## WSeS (space group P-3m1, #164)
r2SCAN+D4 results
B_0: 54 GPa

## WMoO6 (space group Fm-3m)
r2SCAN+U results
B_0: 239 GPa

## Sr2AlSn3 (space group R3m, #160)
r2SCAN meta-GGA results
B_0: 40 GPa

## Be2NiSiSe4 (space group I-4, #82)
r2SCAN meta-GGA results
B_0: 79 GPa